r2SCAN meta-GGA predicts that Cs2LiPS4 (space group Imm2) has a formation energy from the elements of -1.20 eV atom⁻¹.